Calculated properties

| formula | symmetry | case | theory | remark | result |
|---|---|---|---|---|---|
| pristine ruthenium (0001) substrate | - | Ru atom (in C7H9Ru; bonded to 5 C, and to 3 Ru of the surface) of the adsorbed product of the step Ru(EtCp)2 → Ru(EtCp)* + EtCp*, surface coverage 0.99 nm⁻² | RPBE ΔSCF on r2SCAN+rVV10 geometries | its lab check passed, but had no case like this; the product may have lower forms; less sure for a transition metal in a compound | E_B(Ru 3d5/2) (E_F = 0, calibrated to one experimental line) 279.75 eV; Ru 3d5/2 binding energy shift relative to the substrate peak -0.24 eV |
| amorphous In-Ga-O with In:Ga = 1:5 | - | Ga atom (bonded to 4 O; 3.38 Å from the defect) at an O vacancy holding one H (charge -1; as H on metal; the missing O was bonded to 1 In and 2 Ga; nearest metals Ga at 1.4 Å, Ga at 1.6 Å, In at 2.4 Å, Ga at 2.9 Å and Ga at 3.4 Å) | r2SCAN | not checked against measurements; a learned potential made the glass; metals trap two of the electrons, and in HSE06 such forms are almost never as stable as charge +1; without the cell's charged background, about 0.2 eV higher per unit of positive charge; with the core hole its sign may differ | Ga 1s XPS binding energy shift (initial-state approximation) referenced to the mean of all Ga sites in the defect-free film 0.11 eV; initial-state Ga 1s core-level binding energy shift relative to the same atom in the defect-free structure -0.03 eV |
| zero-bias junction of FE Hf0.5Zr0.5O2(001) (Pca2_1) with N-terminated TiN(111) on both sides | - | 8 cation planes thick, ordered alloy, rock-salt TiN strained to fit the film, abrupt single-domain model, polarization counted from cubic fluorite, with 1 O removed for each outermost cation at its top interface, polarized toward the top interface | LDA on r2SCAN+rVV10 geometries | the same calculation in HSE06 missed its lab check; an electrode reconstructed | n-type Schottky barrier with polarisation pointing away from the interface 1.22 eV; E_C − E_F at the interface that the polarisation points towards 0.47 eV; φ_Bp at the interface where P points from the electrode into the film 2.72 eV; p-type Schottky barrier with polarisation pointing towards the interface 3.48 eV |
| the reaction Cu(iPr-amd)* + H* → Cu* + HiPr-amd* on Al/Cu-terminated θ-CuAl2(101) | - | HiPr-amd: N,N'-diisopropylacetamidine, iPr-amd: N,N'-diisopropylacetamidinate | optB88-vdW//rev-vdW-DF2 | this method puts whole depositions too far uphill | reaction energy relative to isolated adsorbed species, without coadsorbate interactions 0.41 eV |
| layered hexagonal phase of Zn0.67Mg0.33O with yttrium on 12.5% of the cation sites and a compensating cation-vacancy concentration of 6.25% of those sites, constrained to stay flat | - | σ = 0, single SQS configuration, Zn23Mg16Y6O48 | HSE06 on r2SCAN+rVV10 geometries | this method missed its lab check | calculated bandgap energy (counting any defect levels) 2.94 eV |
| CHCHO* dissociation into HCO* and CH* on Rh(100) | - | - | RPBE//rev-vdW-DF2 | - | E_TS − E_IS, with the adsorbed reactant as initial state 1.10 eV |
| gaseous Mg(iPr-amd)2 | - | name: bis(N,N'-diisopropylacetamidinato)magnesium | G0W0@ωB97X-D3(BJ)//ωB97X-D3(BJ) | not checked against measurements | negative of the energy of occupied level 20 relative to vacuum, counted from the highest, degenerate levels grouped 19.8 eV; negative of the energy of occupied level 21 relative to vacuum, counted from the highest, degenerate levels grouped 22.1 eV; negative of the energy of occupied level 22 relative to vacuum, counted from the highest, degenerate levels grouped 23.1 eV; negative of the energy of occupied level 23 relative to vacuum, counted from the highest, degenerate levels grouped 23.2 eV; negative of the energy of occupied level 24 relative to vacuum, counted from the highest, degenerate levels grouped 24.6 eV; negative of the energy of occupied level 25 relative to vacuum, counted from the highest, degenerate levels grouped 26.4 eV |
| anatase-type TiO2 with S occupying 1 of the O sites in 16 formula units | - | SG P1, stress = 0 | r2SCAN+rVV10 | not checked against measurements | min(a, b, c) 3.776 Å; second-longest lattice constant 3.815 Å; lattice constant along the longest crystallographic axis 9.593 Å; volume per f.u. 34.55 Å3; Δr_max from ideal atomic positions 0.77 Å |
| initially bare β-Si3N4(10-10) surface at an adsorbed H coverage of 1.5 nm⁻² | - | reaction H(g) → H(surface), surface unit cell of 1.32 nm² | RPBE//r2SCAN+rVV10 | not checked against measurements | cumulative average reaction energy up to this coverage, starting from zero -3.73 eV |
| pristine cobalt (0001) substrate | - | C atom (bonded to N and 2 C) of intact adsorbed benzotriazole, surface coverage 1.19 nm⁻² | r2SCAN ΔSCF on r2SCAN+rVV10 geometries | not checked against measurements | core-level C 1s binding-energy shift (relative to C bonded to N and 2 C in gaseous benzotriazole, 1.36, 1.39 and 1.41 Å from its heavy neighbours, after adding the adsorbate-free surface's work function) -0.82 eV; initial-state part of the C 1s shift (relative to C bonded to N and 2 C in gaseous benzotriazole, 1.36, 1.39 and 1.41 Å from its heavy neighbours, after adding the adsorbate-free surface's work function) 2.09 eV; final-state (screening) part of the C 1s shift (relative to C bonded to N and 2 C in gaseous benzotriazole, 1.36, 1.39 and 1.41 Å from its heavy neighbours, after adding the adsorbate-free surface's work function) -2.91 eV |
| complexation reaction [WO(C6H4O2)(C6H5O2)(OH)] + C6H6O2 ⇌ [WO(C6H4O2)(C6H5O2)2] + H2O in aqueous medium | - | ligand, in any protonation state: catecholate | ωB97M-V/C-PCM//B3LYP-D4 with no outer waters | not checked against measurements, and ωB97M-V/SMD's mean absolute error on binding constants is 9.3 log units | decadic logarithm of K_eq at 25 °C -2.4 |
| outward diffusive transport of H at the mixed Ni–Si termination of NiSi(010) | - | b<a<c axes, the most weakly bound of 6 adsorbed H atoms per cell (10.4 atoms/nm²), the others staying on the surface, from the minimum-energy site in the 2.15–4.3 Å depth range to the minimum-energy site in the 0–2.15 Å depth range | RPBE on rescaled rev-vdW-DF2 geometries | not checked against measurements; not the effective barrier, as the route passes a lower minimum that would trap the atom | energy of the saddle point relative to the starting site, without zero-point energy 0.20 eV |
| polar orthorhombic hafnium oxide | Pca21, #29 | Ta replacing Hf neighboring C replacing O, charge 0, spin 1/2, on the O site with 3 Hf at a mean 2.10 Å, about C1 symmetry, nucleus: C with 1 Ta at 1.96 Å and 2 Hf at 2.23 to 2.24 Å, part of the defect and with the most spin | DD-PBE0 on HSE06 geometries | this charge is never the stable one; the electron may be partly the host's own | isotropic ¹³C hyperfine coupling constant 32.0 MHz; b(¹³C) (where A∥ = a + 2b) 53.5 MHz; ∫(ρ↑ − ρ↓) dV over the atom's Voronoi cell 0.668 electrons |
| polar orthorhombic HfO2 (space group 29) with cation-site Be at 3.12% and compensating O vacancies on 1.56% of the O sublattice | - | (111) film under +2% biaxial strain, one quasirandom Hf31BeO63 supercell, lowest of the unconstrained polarization-reversal paths found, 32 f.u. reversed | r2SCAN+rVV10 | - | volume per cation site (TS) 33.74 Å3; calculated bandgap energy (at the transition state) 4.77 eV |
| reaction Mo((CH3)3CN)2(N(CH3)2)2* → Mo(CH3C(CH2)(CH3)N)((CH3)3CN)(N(CH3)2)2* + H* on Si-terminated tetragonal MoSi2(112) precovered with 19.4 Mo per nm² | - | 1.65 nm² surface supercell | r2SCAN+rVV10//rev-vdW-DF2 | the same calculation in rev-vdW-DF2 missed its lab check on clean surfaces' barriers; the clean surface was searched harder than the layer; it binds differently on the clean surface | change in apparent activation energy relative to the clean surface, both measured from the gas phase -4.71 eV |
| product-side complex on the gas-phase silylation pathway from HfF4 + SiHCl3 to Hf(SiCl3)F3 + HF | - | 2S+1 = 1 | PW6B95-D3(BJ)//ωB97X-D3(BJ) | not checked against measurements | relative enthalpy ΔH at 298 K (isolated reactants taken as zero) 148.7 kJ mol⁻¹ |
| MoSi2(110)/w-Al0.86Sc0.14N(0001)/MoSi2(110) heterostructure under short-circuit boundary conditions | - | 8 cation planes thick, ordered alloy with zigzag chains of the rarer cation, tetragonal MoSi2 strained to fit the film, abrupt single-domain model | RPBE on r2SCAN+rVV10 geometries | not checked against measurements; the electrode is strained by up to 7.5%; an electrode reconstructed | internal electric field along the film normal (positive along the polarization) 1.4 MV/cm |
| diamond (Fd-3m) with Sn on 1.56% of the C sites (2.8×10²¹ cm⁻³) | - | periodic array of neutral dopants, at the undoped r2SCAN lattice, no spin-orbit coupling | LAK on r2SCAN geometries | the same calculation in HSE06 missed its lab check; other states lie between the host-like edges | calculated bandgap shift upon doping, measured between the host-like band edges -0.633 eV |
| otherwise bare GaN(11-20) | - | reaction H2O(g) + C2H5* → OH* + C2H6(g) (exchange with a surface group; the molecule's H atom bonds to the surface group's C atom, and the rest of the molecule stays on the surface) at a surface Ga atom, neighbouring N site occupied by H, cell area 1.14 nm² | transition-state theory on HSE06-D3(BJ)//r2SCAN+rVV10 | not checked against measurements | log10 of the gas-surface reaction rate in s⁻¹ per free site at a reactant gas pressure of 1 Torr and 700 °C 2.8; log10 of the gas-surface reaction rate in s⁻¹ per free site at a reactant gas pressure of 1 Torr and 900 °C 2.8; log10 of the gas-surface reaction rate in s⁻¹ per free site at a reactant gas pressure of 1 Torr and 1100 °C 2.8; base-10 logarithm of the rate constant (s⁻¹) at 700 °C, with the adsorbed state as the initial state 6.6; base-10 logarithm of the rate constant (s⁻¹) at 900 °C, with the adsorbed state as the initial state 7.7; base-10 logarithm of the rate constant (s⁻¹) at 1100 °C, with the adsorbed state as the initial state 8.6 |
| the gas-phase dissociation CoCp(thf) → CoCp + THF | - | thf: tetrahydrofuran | PBE0-D3(BJ)//ωB97X-D3(BJ) | not checked against measurements | bond dissociation energy at 0 K 1.04 eV |
| amorphous oxide with a metal composition of In:Ga:Zn = 1:4:1 | - | Zn atom (neighbours O at 1.92, 1.95 and 2.03 Å; nearest metal Ga at 2.56 Å; 2.07 Å from the defect) at an O vacancy with one H 3.7 Å away (charge 0; as H on metal; the missing O was bonded to 3 Ga; the metals nearest to the vacant site are Ga at 1.5 Å, Zn at 2.1 Å, Ga at 2.6 Å, Ga at 3.1 Å and In at 4.0 Å) | HSE06 on r2SCAN geometries | not checked against measurements; a learned potential made the glass; the isotropic part lacks core polarization; this form is never the stable one in HSE06 | zinc-67 isotropic hyperfine constant 259 MHz; ⁶⁷Zn hyperfine tensor eigenvalue closest to zero 243 MHz; intermediate-magnitude principal value of the ⁶⁷Zn hyperfine tensor 248 MHz; largest-magnitude principal value of the ⁶⁷Zn hyperfine tensor 286 MHz |
| Al(CH3)3(ads) → Al(CH3)2(ads) + CH3(ads) on the Al-terminated (100) surface of RuAl at a PF3 precoverage of 1.9 nm⁻² | - | 1.07 nm² surface supercell | r2SCAN+rVV10//rev-vdW-DF2 | the same calculation in rev-vdW-DF2 missed its lab check on clean surfaces' barriers; an adsorbed state may be short-lived | E_TS − E_IS, with the adsorbed reactant as initial state 0.87 eV |
| initially bare 4H-SiC(11-20), after adsorbing 18.6 Cl per nm² | - | 1.07 nm² cell | r2SCAN+rVV10 | a rebuilt layer, which a real surface needn't reach; from a provisional projection | initial-state average ICOHP of the back bonds to Si left unbroken, for surface C that gains 1 added Cl neighbors -8.28 eV; mean ICOHP of remaining carbon–silicon back bonds after the modification at surface C attached to 1 added Cl -7.10 eV |
| amorphous-phase Hf2Si2O5N2 | - | reaction Hf-O + NH3 → Hf-NH2 + H-O of one molecule with one Hf-O bond, at the transition state, at one 1.96 Å Hf–O bond picked for a low product, with the attacked Hf bonded to 6 O, and the leaving O to 2 Hf at 147° to the bond | r2SCAN+rVV10 | a learned potential made the glass; other bonds change too; the attacked bond doesn't fully break | net atomic charge on the attacked Hf (Bader) 2.61 e; net atomic charge of the leaving O from Bader analysis -1.26 e; atoms-in-molecules (AIM) net charge of the molecule's nitrogen -1.46 e; Bader effective charge of the H atom that undergoes transfer 0.55 e |
| product adduct in the gas-phase ligand-exchange reaction of WBr5 with AlI3 to give WBr4I and AlBrI2 | - | spin doublet | ωB97X-D3(BJ) | - | S − ΣS(free reactants) at 298 K, 1 bar -192.9 J/(mol K); Br–Al distance for the extra bond between the two reactants 2.39 Å; Mayer bond order of the extra bromine–aluminum bond connecting the two reactant fragments 0.73; net charge of the first reactant fragment from Hirshfeld population analysis 0.10 e; net unpaired spin population on the atoms from the first reactant 0.89 |
| hcp Ru(0001) / 4 atomic planes of bcc Nb(110) / hcp Ru(0001) junction | - | layers given from bottom to top, coincidence supercell of 11:9:11 surface cells, strain ≤ 0.2%, close-packed directions rotated by 5° then 5° from one crystal to the next | PBEsol | the same calculation in r2SCAN missed its lab check; an idealized interface | W_ad (Nb/upper Ru) 5.08 J/m2 |
| cassiterite (tin dioxide) | - | Hg replacing Sn, charge +1, spin 1/2, about C2h symmetry, nucleus: Sn with 6 O at 2.05 to 2.11 Å, 3.65 Å from the atom with the most spin, mean of 4 alike | r2SCAN on HSE06 geometries | the isotropic part lacks core polarization | isotropic ¹¹⁹Sn hyperfine coupling constant A_iso 13.4 MHz; A_dip(¹¹⁹Sn) (A∥ = A_iso + 2A_dip) -0.74 MHz |
| IrCl(CO)3* → IrCl(CO)2* + CO* over IrAl(110) terminated by Al and Ir, H precoverage 7.8 nm⁻² | - | 1.02 nm² surface supercell | harmonic transition-state theory on optB88-vdW//rev-vdW-DF2 | the same calculation in rev-vdW-DF2 missed its lab check on clean surfaces' barriers; a bond is so stretched that an adsorbate may be little more than its pieces; an adsorbed state may be short-lived; the layer rearranges into a higher form than its reference, and a lower one may exist; may be too fast, as any rise to the separated fragments isn't counted; further bonds break past the saddle | base-10 logarithm of the forward reaction rate constant in s⁻¹ at 200 °C 7.9; base-10 logarithm of the forward reaction rate constant in s⁻¹ at 300 °C 8.6; base-10 logarithm of the forward reaction rate constant in s⁻¹ at 400 °C 9.2 |
| trinickel aluminide | Pm-3m, #221 | Cu₃Au-type, simple shear on the (111) plane in the [1-10] direction, other stress components relaxed | PBEsol | - | τ_true at shear strain γ = 1.4% 0.93 GPa; τ_true at shear strain γ = 3.5% 2.25 GPa; τ_true at shear strain γ = 7% 3.98 GPa; τ_true at shear strain γ = 10.5% 4.94 GPa; τ_true at shear strain γ = 14% 5.02 GPa; τ_true at shear strain γ = 16.2% 5.08 GPa |
| W-substituted cubic SrTiO3 (Pm-3m) ([W] = 6.2×10²⁰ cm⁻³, 3.7% of Ti sites) | - | regularly spaced neutral dopants, constrained to the pristine r2SCAN cell, no SO coupling | LAK on r2SCAN geometries | not checked against measurements | doping-induced valence band edge shift (aligned at the host cores) -0.073 eV; valence-band-edge spectral weight after doping 99 %; fraction of the valence band edge state on tungsten 0.0 %; CBM energy of the doped crystal relative to the pristine CBM, after alignment at the host cores -0.047 eV; spectral weight P_Km(k) of the conduction band edge state 70 %; W share of the CB edge 14 % |
| bixbyite indium oxide | Ia-3, #206 | As replacing O, spin magnetic moments of 1 and 0 μB in charge states +4 and +3, respectively | HSE06 | it has rearranged away from the named sites; one charge is never the lowest (negative U); the host also self-traps holes; such energies were too low in their lab check | vertical emission energy for radiative capture of a hole by the defect in charge state +3 0.48 eV; E_abs for hole photoemission to the valence band from q = +4 (vertical) 2.38 eV |
| gas-phase oxidative addition IrCp + HI → IrHCpI | - | - | ωB97X-D3(BJ) | - | ΔS‡(298 K, 1 bar) from separated reactants on the triplet surface -138.5 J/(mol K); ZPE correction to ΔH‡ (triplet surface, relative to separated reactants) 2.5 kJ mol⁻¹ |